PBEsol predicts that W2Nb3TaC3 (P3m1, No. 156) has a bulk modulus of 271 GPa.